| Formula | Symmetry | Case | Method | Remark | Result |
|---|---|---|---|---|---|
| metal-insulator-metal stack (amorphous HfO2, TiN(001) electrodes) | - | O atom (bonded to 2 Hf at 2.03 to 2.17 Å and 1 Ti at 2.15 Å; bonded to the added Ti; 4.3 Å into the amorphous HfO2 from the electrode's outer plane) at Ti on Hf's site (2.1 Å into the amorphous HfO2 from the electrode's outer plane) in a stack | PBEsol ΔSCF on r²SCAN geometries | atoms' shifts narrowly missed their lab check; one small model of the interface; the stack has a lower, rebuilt form | core-level O 1s binding-energy shift (relative to the same atom without the defect) -0.48 eV; initial-state part of the O 1s shift (relative to the same atom without the defect) -0.33 eV; final-state (screening) part of the O 1s shift (relative to the same atom without the defect) -0.15 eV |
| polar Pca2₁ phase of HfO2 with 3.12 cat.% La and 3.12 cat.% V | - | fully relaxed, one Hf30LaVO64 special quasirandom structure (SQS), single-domain, x_1 along the long axis and x_3 along P, with P referenced to fluorite | r²SCAN+rVV10 | - | clamped-ion piezoelectric constant e33 0.62 C/m²; internal-strain part of the piezoelectric constant e33 -2.40 C/m²; clamped-ion elastic constant C33 448 GPa |
| gas-phase dissociative ionization e⁻ + TaO(OH)(OtBu)2 → TaO(OH)(OtBu) + OtBu⁺ (rearranged) + 2 e⁻ | - | - | r²SCAN-D4//ωB97X-D3(BJ) | not checked against measurements | thermochemical threshold energy at 0 K 10.97 eV |
| TiC | No. 225 | Ar in an interstitial position, a further low-energy defect structure, host C dislodged to an off-lattice position by Ar taking its site, 6 Ti and 12 C around the Ar atom, which lies 0.04 Å from the closest ideal C site | r²SCAN | - | shortest Ar-Ti distance 2.42 Å; shortest Ar-C distance 3.00 Å |